DFT results

oxygen vacancy near the a-Al2O3/a-In3GaZn2O8 interface, 4.2 Å deep in the a-In3GaZn2O8 layer measured from interface 2, bonded to 3 In / r2SCAN (remark: one site in one model; a metastable level in HSE06; the glass itself may hold the carrier; the same calculation in HSE06 missed its lab check) / (+1/0) charge transition level above the a-In3GaZn2O8 VBM 1.18 eV
interstitial H near the interface of amorphous HfO2 on amorphous In3GaZn2O8, 6.2 Å into the amorphous HfO2 from interface 2, bonded to 1 O at charge +1, bonded to 3 Hf at charge -1 / r2SCAN (remark: one site in one model; one charge is only metastable; the H stays a proton, with its electrons on the stack's own atoms; a charge may be bound only by the small cell; the same calculation in HSE06 missed its lab check) / (+1/0) charge transition level above the a-In3GaZn2O8 VBM 4.94 eV